{"formula": "Pd4FeNi4", "sg": "I4/mmm", "xc": "DFT (r2SCAN)", "cell volume per atom [Å^3/atom]": 12.8}
{"formula": "Ba2IrO4", "sg": "I4/mmm", "xc": "DFT (r2SCAN)", "cell volume per atom [Å^3/atom]": 15.4}
{"formula": "UPt2P2", "sg": "P4/nmm", "xc": "DFT (LDA)", "cell volume per atom [Å^3/atom]": 16.5}
{"formula": "NbMo4Co", "sg": "F-43m", "xc": "DFT (PBEsol)", "remark": "not the ground state", "cell volume per atom [Å^3/atom]": 15.9}